Simulation summary

r2SCAN+rVV10 run on (101) surface of α-cristobalite SiO2 with 4.9 Q³ silanols/nm², band of the bend of OH bonded to Hf and Si (one mode per cell) at the reacting site before the step O-HfCl2(OH)* + H2O → O-HfCl(OH)2* + HCl (earlier: HfCl4 binds at O-H and loses Cl as HCl, then H2O replaces the grafted group's Cl with OH, releasing HCl), cell area 1.6 nm² finished: share of the named motion in the band = 66 %
ωB97X-D3(BJ) run on bimolecular gas-phase exchange RhF6 + GeH4 → RhHF5 + GeH3F (remark: a species has a lower, rearranged form) finished: reaction entropy at 298 K and 1 bar = 56.1 J/(mol K), zero-point contribution to the reaction enthalpy = 0.0 kJ/mol
r2SCAN ΔSCF on r2SCAN+rVV10 geometries run on bare Mo(110) slab, Ti atom (bonded to 4 F, and to Mo of the surface) of intact adsorbed TiF4, surface coverage 0.89 nm⁻² (remark: not checked against measurements; less sure for a transition metal in a compound) finished: core-level Ti 2p3/2 binding-energy shift (relative to Ti bonded to 4 F in gaseous TiF4, after adding the adsorbate-free surface's work function) = -7.27 eV, initial-state part of the Ti 2p3/2 shift (relative to Ti bonded to 4 F in gaseous TiF4, after adding the adsorbate-free surface's work function) = -1.97 eV, final-state (screening) part of the Ti 2p3/2 shift (relative to Ti bonded to 4 F in gaseous TiF4, after adding the adsorbate-free surface's work function) = -5.30 eV
r2SCAN ΔSCF on HSE06 geometries run on Ge(001)–GeO2 interface model 2, O atom (bonded to 2 Ge at 1.73 to 1.88 Å with an angle of 138°; 0.0 Å from the defect's centre; 4.4 Å into the amorphous GeO2 from the interface) at an O dangling bond (backed by one Ge) (charge -1; 4.4 Å into the amorphous GeO2 from the interface) in a stack (remark: atoms' shifts narrowly missed their lab check; one small model of the interface) finished: core-level O 1s binding-energy shift (relative to the mean line inside the amorphous GeO2 without the defect) = -1.48 eV
ωB97M-V/C-PCM//B3LYP-D4 run on Si-O bond scission in Si(OSiH3)(CH3)2-OSiH3 (low-k OSG cluster model) by aqueous HF in the presence of H3PO4, 3 additional explicit water molecules, 1 M preassociated etchant, direct pathway without an adduct, not the lowest pathway found (remark: this method missed its lab check) finished: Gibbs energy barrier at 25 °C (largest rise from the reactants or any minimum reached first) = 110.3 kJ/mol
PW6B95-D3(BJ)//ωB97X-D3(BJ) run on gas-phase reaction of cobalt acetylacetonate, Co(acac)2, with CH3 to form Co(CH3C(O)CHC(CH2)O)(acac) and CH4, acac: acetylacetonate (remark: the same calculation in ωB97M-V missed its lab check on transition metals' reaction enthalpies) finished: reaction enthalpy at 298 K = -53.5 kJ/mol
B2GP-PLYP-D3(BJ)//ωB97X-D3(BJ) run on the gas-phase dissociative ionization e⁻ + La(iPr-fmd)3 → La(iPr-fmd)2⁺ + iPr-fmd + 2 e⁻, iPr-fmd: N,N'-diisopropylformamidinato (remark: not checked against measurements) finished: thermochemical threshold energy at 0 K = 9.21 eV
r2SCAN with semicore states run on amorphous multicomponent oxide with In, Ga and Zn cations in a mole ratio of 2:1:3, Zn atom (bonded to 4 O at 1.93 to 2.16 Å) (the lower in coupling of 2 such), defect-free quenched configuration #6 (remark: such values missed their lab check; a learned potential made the glass) finished: quadrupole coupling C_Q of ⁶⁷Zn = -19.9 MHz
GGA-PBEsol run on PtSi (Pnma), N at a vacancy of Pt near Pt on Si's site (remark: not checked against measurements; the crystal distorts easily, so it may depend on the cell; may not be converged with the cell's size; may depend on the cell's size) finished: formation energy relative to that of off-center N on Si's site = -1.27 eV
r2SCAN+rVV10 run on a shorted capacitor of polar (Pca21) Hf0.5Zr0.5O2 (001) between Si-ended CoSi2(001) electrodes, 8 cation planes thick, ordered alloy, fluorite-type CoSi2 strained to fit the film, abrupt single-domain model, polarization counted from cubic fluorite, with 1/2 O removed and 1/2 F added for each outermost cation at its top interface, polarized toward the top interface, at the interface that the polarization points toward (remark: not checked against measurements; the electrode is strained by up to 5.1%) finished: areal density of contacts from the film's O to the electrode's Si = 3.8 per nm², shortest length of contacts from the film's O to the electrode's Si = 1.76 Å, mean length of contacts from the film's O to the electrode's Si = 1.76 Å, areal density of contacts from the film's Hf to the electrode's Si = 15.1 per nm², shortest length of contacts from the film's Hf to the electrode's Si = 2.77 Å, mean length of contacts from the film's Hf to the electrode's Si = 3.00 Å
r2SCAN molecular dynamics run on fluorinated monoclinic HfO2(001), with 7.6 bridging F per nm², then modified (added HF: 0.9 per nm²), recoil ejection of HfF from the surface, 14.12 eV kick of the HfF group as a whole away from the surface along its normal, attached through 4 Hf-O and 2 Hf-F bonds, Hf 1.74 Å below the topmost atom, 1.06 nm² cell at 0 K, one trajectory, fragment = kicked atoms with any co-departing ligands, minus dropped ones (remark: may be off, as the trajectory didn't conserve energy well) finished: force pulling the departing fragment back (at 155.8 fs) = 0.12 eV/Å, force pulling the departing fragment back (at 193.3 fs) = -0.58 eV/Å, force pulling the departing fragment back (at 226.3 fs) = -0.85 eV/Å, force pulling the departing fragment back (at 259.3 fs) = 1.33 eV/Å, force pulling the departing fragment back (at 295.3 fs) = 1.96 eV/Å, force pulling the departing fragment back (at 337.29 fs) = 0.68 eV/Å
RPBE//rev-vdW-DF2 run on the reaction CoCl2* + H* → CoCl* + HCl* on Si-terminated CoSi2(111) precovered with 10.8 H per nm², 1.12 nm² cell (remark: this method puts whole depositions too far uphill) finished: reaction energy (each species adsorbed separately) = 0.69 eV
G0W0@ωB97X-D3(BJ)//ωB97X-D3(BJ) run on gaseous GaMeBr, name: bromo(methyl)gallium (remark: not checked against measurements) finished: binding energy of occupied level 1 (counted from the highest, with levels of like energy grouped) = 8.0 eV, binding energy of occupied level 2 (counted from the highest, with levels of like energy grouped) = 10.4 eV, binding energy of occupied level 3 (counted from the highest, with levels of like energy grouped) = 10.6 eV, binding energy of occupied level 4 (counted from the highest, with levels of like energy grouped) = 10.6 eV, binding energy of occupied level 5 (counted from the highest, with levels of like energy grouped) = 10.7 eV, binding energy of occupied level 6 (counted from the highest, with levels of like energy grouped) = 11.4 eV
LAK on r2SCAN geometries run on amorphous-phase In2O3, O atom (bonded to 3 In; 2.69 Å from the defect) at interstitial H (charge -1; as a hydroxyl; nearest metals In at 2.6 Å, In at 2.7 Å, In at 2.8 Å, In at 3.5 Å and In at 3.6 Å) (remark: such values missed their lab check; a learned potential made the glass; the structure isn't a minimum in HSE06; it may ionize in a larger cell; metals trap two of the electrons, and in HSE06 such forms are almost never as stable as charge +1; includes a lasting rearrangement of the glass) finished: quadrupole coupling C_Q of ¹⁷O = 4.98 MHz
ωB97X-D3(BJ) run on product complex of the gas-phase protolysis Hf(N(CH3)2)4 + (CH3)2NNH2 → Hf(CH3N(CH3)NH)(N(CH3)2)3 + HN(CH3)2, singlet state finished: H-N distance (bond that the reaction forms) = 1.01 Å, H-N Mayer bond order (bond that the reaction forms) = 0.93
r2SCAN meta-GGA run on amorphous InZnO_x (In/Zn = 1/5), Zn atom (bonded to 4 O; 3.44 Å from the defect) at an O vacancy holding one H (charge +1; as H on metal; the missing O was bonded to 1 In and 3 Zn; nearest metals Zn at 2.1 Å, Zn at 2.2 Å, Zn at 2.4 Å, In at 2.4 Å and Zn at 3.1 Å) (remark: such values missed their lab check; a learned potential made the glass) finished: quadrupole coupling C_Q of ⁶⁷Zn = 29.3 MHz, field-gradient asymmetry η = 0.29
r2SCAN+rVV10//rev-vdW-DF2 run on elementary step CH3CH2I* → CH2CH2I* + H* on CH2CHCH2-covered Ir(111) with 2.9 preadsorbed CH2CHCH2 per nm², surface cell area 1.03 nm² (remark: the same calculation in rev-vdW-DF2 missed its lab check on clean surfaces' barriers; the layer rearranges into a higher form than its reference, and a lower one may exist; further bonds break past the saddle) finished: activation barrier from the adsorbed reactant = 0.38 eV, reverse activation barrier from the separately adsorbed products = 0.48 eV, energy of the transition state less that on the clean surface, both relative to the gas = 0.57 eV
DD-PBE0 on HSE06 geometries run on monoclinic ZrO2, complex of a N substitutional on O and a C substitutional on O, charge 0, spin 1/2, on the O site with 4 Zr at a mean 2.21 Å and the O site with 3 Zr at a mean 2.09 Å, about C1 symmetry, nucleus: Zr with 6 O at 2.08 to 2.21 Å and 1 C at 2.46 Å, 3.04 Å from the atom with the most spin (remark: this charge is never the stable one; the isotropic part is numerically unsure by about 3 MHz; the isotropic part lacks core polarization) finished: isotropic ⁹¹Zr hyperfine coupling a = -60.4 MHz
RPBE//r2SCAN+rVV10 run on dimerized Ge(100)-(2×1) with one terminal Ge-H bond per dimer atom, etch step (*Ge)GeH3 + *Ge-H → *Ge + *Ge + GeH4(g) (GeH4 leaving, with a neighbour's H; once the site has reacted with 2 H2), 1.28 nm² surface cell (remark: not checked against measurements; may include the relief of strain in an etched pit) finished: reaction energy (to the adsorbed products, before desorption) = 0.41 eV
RPBE at r2SCAN's lattice run on zircon-type ZrSiO4, P substitutional on Si, charge -1, Cs symmetry, atom: the defect's P, with 3 O and 1 Si as neighbours finished: single-atom (Einstein) wavenumber (stiffest axis, with all other atoms held) = 705 cm-1
LC-ωPBE run on SiO2 on Si(110), Si dangling bond (backed by three Si, a centre of the Pb family) near the interface, 0.9 Å into the Si from interface 1, total charge 0, reaction: Si• + HF → Si-F + H (remark: one path at one site in one model; not checked against measurements) finished: reaction energy from separated reactants to separated products = 0.18 eV
r2SCAN meta-GGA run on Si2N2O (Cmc21), (110) surface, sinoite structure, axes c < b < a, 18.7 Å slab, relaxed in the 1×1 cell, cut between atomic planes 1.47 Å apart, with N outermost on both sides (remark: may be a surface state) finished: depth of the highest filled level below the vacuum level = 6.94 eV
r2SCAN meta-GGA run on InGaZnO4 (P2/m), complex of a vacant Zn site and a Sn substitutional on In, cations ordered, In site, first shell of 6 O with mean distance 2.19 Å, m_tot = 1 μB at q = 0 and 0 μB at q = -1 (remark: one charge is never the lowest (negative U); such energies were too low in their lab check) finished: vertical emission energy if radiative (electron capture at charge 0) = 1.15 eV, vertical photoionization energy (hole release from charge 0) = 0.64 eV
HSE06 ΔSCF on r2SCAN geometries run on amorphous In-Ga oxide (In:Ga = 1:2), Ga atom (with a share of the trapped electrons; neighbours O at 1.87, 1.97 and 1.99 Å; nearest metal Ga at 2.67 Å; 1.71 Å from the defect) at an O vacancy (charge 0; the missing O was bonded to 3 Ga; nearest metals Ga at 1.6 Å, Ga at 1.7 Å, Ga at 2.3 Å, Ga at 2.9 Å and Ga at 3.1 Å) (remark: not checked against measurements; a learned potential made the glass) finished: core-level Ga 2p binding-energy shift (relative to its element's mean in the defect-free film) = -0.29 eV